Simulation summary

NiPdAlF6 in C2/c | r2SCAN+U | elastic constant C46: -2.9 GPa
Mo2Rh5Pt in Amm2 | r2SCAN | elastic constant C11: 517 GPa | elastic constant C12: 201 GPa | elastic constant C13: 208 GPa | elastic constant C22: 477 GPa | elastic constant C23: 188 GPa | elastic constant C33: 469 GPa
Pr2Co2SiC in Immm | r2SCAN | elastic constant C44: 19.2 GPa | elastic constant C55: 21.6 GPa | elastic constant C66: 54.3 GPa
CsIn(HPO4)2 in P-1 | r2SCAN | elastic constant C24: -14.0 GPa | elastic constant C25: 0.8 GPa | elastic constant C26: 6.6 GPa | elastic constant C34: -6.3 GPa | elastic constant C35: 3.3 GPa | elastic constant C36: -0.7 GPa
Ba2NbO(PO4)2F in P2_1 | r2SCAN | elastic constant C46: -1.0 GPa
Ta2VRh in Ama2 | r2SCAN | elastic constant C44: 160 GPa | elastic constant C55: 86.2 GPa | elastic constant C66: 87.9 GPa
Cu3Au2Zn2 in C2/m | r2SCAN | elastic constant C44: 14.2 GPa | elastic constant C55: 47.9 GPa | elastic constant C66: 29.1 GPa | elastic constant C15: -4.5 GPa | elastic constant C25: 1.4 GPa | elastic constant C35: 0.9 GPa
Cu2ScF8 in C2/m | r2SCAN | elastic constant C46: 5.6 GPa
RhV4S8 in P-1 | r2SCAN | elastic constant C45: 2.1 GPa | elastic constant C46: 1.8 GPa | elastic constant C56: 5.0 GPa
Mg6PdZn5 in P2/m | r2SCAN | elastic constant C46: -0.5 GPa
delta-Cu7In3 | r2SCAN | elastic constant C24: -2.4 GPa | elastic constant C25: 1.0 GPa | elastic constant C26: -4.3 GPa | elastic constant C34: 4.9 GPa | elastic constant C35: -3.5 GPa | elastic constant C36: -7.9 GPa
CaSc2S3 in P-3m1 | r2SCAN | elastic constant C11: 154 GPa | elastic constant C12: 53.5 GPa | elastic constant C13: 56.6 GPa | elastic constant C33: 153 GPa | elastic constant C44: 71.2 GPa | elastic constant C14: 25.3 GPa
BaZnMoF7 in P2_1/c | r2SCAN+U | elastic constant C46: -7.2 GPa
K2S2O8 (potassium persulfate) in P-1 | r2SCAN | elastic constant C44: 12.3 GPa | elastic constant C55: 13.9 GPa | elastic constant C66: 17.4 GPa | elastic constant C14: -1.4 GPa | elastic constant C15: -5.0 GPa | elastic constant C16: -0.9 GPa
Zr2TiNi2Pd2As4 in Pm | r2SCAN | elastic constant C11: 200 GPa | elastic constant C12: 107 GPa | elastic constant C13: 92.2 GPa | elastic constant C22: 205 GPa | elastic constant C23: 104 GPa | elastic constant C33: 263 GPa
C26H32Cl2N4NiO2 in P-1 | r2SCAN+rVV10 | elastic constant C24: 3.8 GPa | elastic constant C25: 2.6 GPa | elastic constant C26: 0.5 GPa | elastic constant C34: 0.3 GPa | elastic constant C35: 4.4 GPa | elastic constant C36: -0.5 GPa